DFT results

formula & space group & method & result \\
\hline
BaNi3Zn2 & P6/mmm & r²SCAN & Bader volume averaged over Ba sites 23.0 Å³; Bader volume averaged over Ni sites 15.5 Å³; Bader volume averaged over Zn sites 13.9 Å³ \\
BaCuZnF7 & P2_1/c & r²SCAN & Bader volume averaged over Ba sites 23.1 Å³; Bader volume averaged over Cu sites 7.0 Å³; Bader volume averaged over Zn sites 8.5 Å³; Bader volume averaged over F sites 12.8 Å³ \\
SrLa2Se3 & P-3m1 & r2SCAN+rVV10 & Bader volume averaged over Sr sites 19.2 Å³; Bader volume averaged over La sites 23.7 Å³; Bader volume averaged over Se sites 35.4 Å³ \\
Sr2ZnO2IBr & I4mm & r2SCAN+rVV10 & Bader volume averaged over Sr sites 17.2 Å³; Bader volume averaged over Zn sites 10.1 Å³; Bader volume averaged over O sites 13.5 Å³; Bader volume averaged over I sites 43.9 Å³; Bader volume averaged over Br sites 34.6 Å³ \\
Hf2Rh5As & Pbam & r²SCAN & Bader volume averaged over Hf sites 11.8 Å³; Bader volume averaged over Rh sites 16.5 Å³; Bader volume averaged over As sites 14.9 Å³ \\
RbNbSe3 & Cmc2_1 & r2SCAN+rVV10 & Bader volume averaged over Rb sites 27.4 Å³; Bader volume averaged over Nb sites 13.5 Å³; Bader volume averaged over Se sites 33.6 Å³ \\
YNi2Ge & R-3m & r²SCAN & Bader volume averaged over Y sites 15.8 Å³; Bader volume averaged over Ni sites 15.9 Å³; Bader volume averaged over Ge sites 18.4 Å³ \\
LaY2 & C2/m & r²SCAN & Bader volume averaged over La sites 37.7 Å³; Bader volume averaged over Y sites 33.3 Å³ \\
Cu2MgSiSe2S2 & C2 & r²SCAN & Bader volume averaged over Cu sites 14.6 Å³; Bader volume averaged over Mg sites 6.7 Å³; Bader volume averaged over Si sites 7.5 Å³; Bader volume averaged over Se sites 31.4 Å³; Bader volume averaged over S sites 27.6 Å³ \\
FeZrF6 & P-1 & r2SCAN+U & Bader volume averaged over Fe sites 9.6 Å³; Bader volume averaged over Zr sites 9.9 Å³; Bader volume averaged over F sites 16.4 Å³ \\
TmCu2Ge2 & I4/mmm & r²SCAN & Bader volume averaged over Tm sites 15.7 Å³; Bader volume averaged over Cu sites 13.8 Å³; Bader volume averaged over Ge sites 19.1 Å³ \\
TaNb2Se2S4 & P3m1 & r2SCAN+rVV10 & Bader volume averaged over Ta sites 13.6 Å³; Bader volume averaged over Nb sites 12.8 Å³; Bader volume averaged over Se sites 26.8 Å³; Bader volume averaged over S sites 24.5 Å³ \\
Mg2Pd3Sn3 & P63/mcm & r²SCAN & Bader volume averaged over Mg sites 6.0 Å³; Bader volume averaged over Pd sites 24.5 Å³; Bader volume averaged over Sn sites 23.9 Å³ \\
Y4Pd2Ga5 & P2/m & r²SCAN & Bader volume averaged over Y sites 16.1 Å³; Bader volume averaged over Pd sites 23.4 Å³; Bader volume averaged over Ga sites 24.4 Å³ \\
NaLiZnF4 & Cmcm & r²SCAN & Bader volume averaged over Na sites 7.8 Å³; Bader volume averaged over Li sites 3.0 Å³; Bader volume averaged over Zn sites 11.4 Å³; Bader volume averaged over F sites 16.2 Å³ \\
SrLaSeS & R3m & r2SCAN+rVV10 & Bader volume averaged over Sr sites 18.9 Å³; Bader volume averaged over La sites 23.3 Å³; Bader volume averaged over Se sites 35.7 Å³; Bader volume averaged over S sites 31.9 Å³ \\
NbSbF10 & P-1 & r2SCAN+rVV10 & Bader volume averaged over Nb sites 8.9 Å³; Bader volume averaged over Sb sites 8.2 Å³; Bader volume averaged over F sites 14.6 Å³ \\
NbCo2Zn & P4/mmm & r²SCAN & Bader volume averaged over Nb sites 13.4 Å³; Bader volume averaged over Co sites 13.4 Å³; Bader volume averaged over Zn sites 12.4 Å³ \\
Ni6GaSn & P-6m2 & r²SCAN & Bader volume averaged over Ni sites 11.4 Å³; Bader volume averaged over Ga sites 11.8 Å³; Bader volume averaged over Sn sites 14.5 Å³ \\
HfNbGa & P4/nmm & r²SCAN & Bader volume averaged over Hf sites 16.5 Å³; Bader volume averaged over Nb sites 17.2 Å³; Bader volume averaged over Ga sites 21.7 Å³ \\
Li7Ba2 & R-3m & r²SCAN & Bader volume averaged over Li sites 5.5 Å³; Bader volume averaged over Ba sites 45.3 Å³ \\
Sc2CoGe2 & C2/m & r²SCAN & Bader volume averaged over Sc sites 11.7 Å³; Bader volume averaged over Co sites 15.6 Å³; Bader volume averaged over Ge sites 23.0 Å³ \\
C4H3AgN2O & P2_1/c & r2SCAN+rVV10 & Bader volume averaged over Ag sites 20.7 Å³; Bader volume averaged over C sites 8.0 Å³; Bader volume averaged over O sites 15.0 Å³; Bader volume averaged over N sites 12.7 Å³; Bader volume averaged over H sites 4.8 Å³ \\
CsNpO2(CO3) & P6_3/mmc & r2SCAN+U & Bader volume averaged over Cs sites 35.7 Å³; Bader volume averaged over Np sites 15.9 Å³; Bader volume averaged over C sites 3.5 Å³; Bader volume averaged over O sites 16.3 Å³ \\